Experimentally, Be4B (P4/nmm) has a bulk modulus of 132 GPa (ceramic, contains BeO and BeB2 impurities and some porosity).
Task: estimate the r2SCAN+rVV10 result for tetraberyllium boride (Be₄B) (No. 129).
Answer: incompressibility 141 GPa

When LiBr (Fm-3m) is measured, the bulk modulus is 23.8 GPa (rocksalt, 293 K).
Q: What does r2SCAN give for rock-salt lithium bromide?
A: The incompressibility is 30 GPa.